Computed values

r2SCAN predicts that Cu2CdSnSe4 in Pmn21 has a net magnetization of 0.0 μB/atom. r2SCAN predicts that PtSnTe in Pca21 has a net magnetization of 0.0 μB/atom. r2SCAN+rVV10 gives TaZr5C6 in C2/m a net magnetization of 0.0 μB/atom. r2SCAN+rVV10 predicts that IrIn7Hg16Ag8Se32 in P1 has a net magnetization of 0.0 μB/atom. r2SCAN predicts that Zn2KF6 in P-31m (remark: the magnetic order is undecided) has a net magnetization of 0.1 μB/atom. r2SCAN predicts that PtBaGe in P2_13 has a net magnetization of 0.0 μB/atom. r2SCAN+rVV10 predicts that defect chalcopyrite CdGa2Se4 in I-4 has a net magnetization of 0.0 μB/atom. r2SCAN predicts that K3SiO3(NH2) in P-1 has a net magnetization of 0.0 μB/atom. r2SCAN gives ordered Fe7Ga0.5Al0.5 in Cmmm a net magnetization of 2.2 μB/atom. r2SCAN gives Ca3NCl3 in P2_1/m a net magnetization of 0.0 μB/atom. r2SCAN predicts that Al2BeGeN4 in I-42m has a net magnetization of 0.0 μB/atom. r2SCAN+rVV10 gives Tl2Mg2S5 in P-3m1 a net magnetization of 0.0 μB/atom. r2SCAN gives Zn4Ni15Ge in P4/mmm a net magnetization of 0.3 μB/atom. r2SCAN+rVV10 gives ZnCd2MgTe4 in I-4 a net magnetization of 0.0 μB/atom. r2SCAN gives praseodymium orthotantalate in P2_1/c (remark: 4f moments left out) a net magnetization of 0.0 μB/atom. r2SCAN predicts that ReAl12Sr7O24Se2 in Cm has a net magnetization of 0.1 μB/atom.